Calculated properties

Formula	Symmetry	Method	Result
manganese gallium aluminum selenide (MnGaAlSe4)	I-4	r2SCAN+rVV10	mean Bader basin volume V_Bader of Mn 15.2 Å³; mean Bader basin volume V_Bader of Ga 14.4 Å³; mean Bader basin volume V_Bader of Al 6.3 Å³; mean Bader basin volume V_Bader of Se 34.2 Å³
La-Mg-Pd compound LaMg4Pd	Pmma	r²SCAN	mean Bader basin volume V_Bader of La 29.8 Å³; mean Bader basin volume V_Bader of Mg 15.4 Å³; mean Bader basin volume V_Bader of Pd 51.1 Å³
tungsten iron silicide (WFeSi)	Pnma	r²SCAN	mean Bader basin volume V_Bader of W 15.1 Å³; mean Bader basin volume V_Bader of Fe 10.9 Å³; mean Bader basin volume V_Bader of Si 12.6 Å³
Na2SiN2	Ibam	r²SCAN	mean Bader basin volume V_Bader of Na 8.7 Å³; mean Bader basin volume V_Bader of Si 3.5 Å³; mean Bader basin volume V_Bader of N 20.5 Å³